Computed values

Calculations on MgY2GeO6 [R-3] with DFT-PBEsol yield an effective mass of electrons of 0.52 m_e. Calculations on monoclinic In2S5 [C2/m] with rev-vdW-DF2 yield an effective mass of electrons of 0.29 m_e. With v2-sregTM, we obtain for NbGaF6 [Fm-3m] (remark: doubtful) an effective mass of electrons of 5.74 m_e. With HISS, we obtain for Cd4HgS4Te [Cm] an effective mass of electrons of 0.14 m_e. Calculations on Ga2TeS [C2/m] with r2SCAN+D3(BJ) yield an effective mass of electrons of 0.31 m_e. With TASK, we obtain for TaVMo2O11 [R3m] an effective mass of electrons of 0.95 m_e. Calculations on orthorhombic AlAsO4 (aluminum arsenate) [Cmmm] with DFT-PBEsol yield an effective mass of electrons of 0.30 m_e. Calculations on monoclinic Ga4B2N4AsP [Cm] with r2SCAN+rVV10 (remark: doubtful) yield an effective mass of electrons of 0.23 m_e. With r2SCAN+rVV10, we obtain for orthorhombic Pb2Sb2O4ICl [Amm2] an effective mass of electrons of 0.35 m_e. Calculations on monoclinic Al2Sr3As4 [C2/m] with DFT (r2SCAN) yield an effective mass of electrons of 0.34 m_e. Calculations on monoclinic Mg2SeIBr [C2/m] with SCAN (remark: doubtful) yield an effective mass of electrons of 0.41 m_e. Calculations on monoclinic Mo3W2S2Se8 [Cm] with r2SCAN+D3(BJ) (remark: doubtful) yield an effective mass of electrons of 0.65 m_e.